Calculated properties

Compound; Symmetry; System; Method; Result
orthorhombic GaRhS; Pmn21; uniaxial strain ε = +1% along [010]; HISS; theoretical energy band gap 1.07 eV
orthorhombic H5NI2; Imm2; -; PBEsol+D3(BJ); V/N 17.7 A^3/atom